DFT results

[LAK on r²SCAN geometries] amorphous InGaZnO4 with a low mass density of 5.24 g cm⁻³, O atom (bonded to 1 In and 2 Ga at 1.81 to 2.64 Å), defect-free, quenched sample 4 (remark: such values missed their lab check; a learned potential made the glass): electric quadrupole coupling constant C_Q of the O-17 nucleus = 4.06 MHz